LAK on r2SCAN geometries run on amorphous InGaZnO4 of low density (5.24 g/cm³), O atom (bonded to 1 In and 2 Zn; 3.20 Å from the defect) at an O vacancy holding one H (charge -1; as H on metal; the missing O was bonded to 2 In and 2 Zn; nearest metals Zn at 2.1 Å, In at 2.2 Å, In at 2.3 Å, Zn at 2.3 Å and Ga at 3.4 Å) (remark: such values missed their lab check; a learned potential made the glass; it may ionize in a larger cell; metals trap two of the electrons, and in HSE06 such forms are almost never as stable as charge +1) finished: quadrupole coupling C_Q of ¹⁷O = 4.13 MHz
ωB97M-V/C-PCM//B3LYP-D4 run on wet-etch step in which aqueous HF2⁻ breaks the Ge-O bond of the GeO2 cluster model GeF3-OGe(OH)3, with 3 extra explicit water molecules and 1 M etchant, via an associative route (remark: this method missed its lab check; no saddle was found, so a constrained structure stands in for it; in ωB97M-V/SMD it lies below a neighboring minimum, so is no barrier from that side) finished: Gibbs energy of the first transition state relative to the separated reactants (Ge-F forms and H transfer, 25 °C) = 5.2 kJ/mol
r2SCAN+rVV10 run on Si(100)-(2×1), with one H on each dimer atom, etch step (*Si)2(*SiH)SiF + HF(g) + NH3(g) → (*Si)2SiF2 + *SiH2 + NH3(g) (HF breaking the Si-Si dimer bond, with NH3 as the proton's relay), 1.18 nm² cell (remark: the saddle covers only a later part of the step) finished: zero-point correction to the activation barrier (from the adsorbed state) = 0.03 eV, zero-point correction to the transition-state energy (relative to the separated reactants) = 0.19 eV
DFT-r2SCAN run on a-InGaO (In:Ga = 1:2), O atom (neighbours Ga at 1.81 Å (which has 4 O), Ga at 1.89 Å (6 O), In at 2.03 Å (5 O); 2.52 Å from the defect) at an O vacancy (charge 0; the missing O was bonded to 2 In and 2 Ga; nearest metals Ga at 1.8 Å, In at 1.8 Å, Ga at 2.2 Å, In at 2.8 Å and Ga at 3.5 Å) (remark: such values missed their lab check; a learned potential made the glass; includes a lasting rearrangement of the glass) finished: quadrupole coupling C_Q of ¹⁷O = 5.27 MHz, field-gradient asymmetry η = 0.10
DFT-r2SCAN run on a-InZnO (In:Zn = 1:3), In atom (bonded to 6 O; 3.25 Å from the defect) at interstitial H (charge +1; as a hydroxyl; nearest metals Zn at 2.4 Å, Zn at 2.5 Å, Zn at 2.5 Å, Zn at 2.5 Å and In at 2.6 Å) (remark: not checked against measurements; a learned potential made the glass; without the cell's charged background, about 0.2 eV higher per unit of positive charge; with the core hole its sign may differ) finished: initial-state In 1s binding-energy shift (relative to its element's mean in the defect-free film) = -0.12 eV, initial-state In 1s binding-energy shift (relative to the same atom without the defect) = -0.01 eV
optB88-vdW//rev-vdW-DF2 run on H loss from SiH3Cl* to give SiH2Cl* and H* on the Si-terminated (111) facet of CoSi2 already carrying 16.1 Si adatoms per nm², cell cross-section 1.12 nm^2 (remark: not checked against measurements) finished: reaction energy (each species adsorbed separately) = -0.85 eV
transition-state theory on r2SCAN+rVV10 run on amorphous SiO2 with 4.1 OH per 100 Å² of surface, reaction O-H* + Ru(EtCp)(NC4H4) → O-Ru(EtCp)* + pyrrole (Ru(EtCp)(NC4H4) = (ethylcyclopentadienyl)(pyrrolyl)ruthenium) at a full inhibitor layer of acetic acid (bound by AcOH + OH* → C2H3O2* + H2O; 3.4 per nm²), less one molecule per cell,, 1.45 nm² supercell, gas pressure 10 Pa (remark: not checked against measurements; one patch of a glass that a learned potential made; the slab has a lower form; with estimated vibrations) finished: Arrhenius activation energy of the reaction from the adsorbed state (250 °C) = 1.36 eV, log10 of the prefactor of the reaction from the adsorbed state in s⁻¹ (250 °C) = 12.1, log10 of the rate constant of the reaction from the adsorbed state in s⁻¹ (250 °C) = -1.0, log10 of the reverse rate constant in s⁻¹ (250 °C) = 10.0, Arrhenius activation energy of desorption of the gaseous product (250 °C) = 0.52 eV, log10 of the prefactor of desorption of the gaseous product in s⁻¹ (250 °C) = 17.7
B2GP-PLYP-D3(BJ)//ωB97X-D3(BJ) run on the gas-phase dissociation TaCl5(PH3) → TaCl4(PH3) + Cl (remark: not checked against measurements) finished: bond dissociation energy at 0 K = 3.76 eV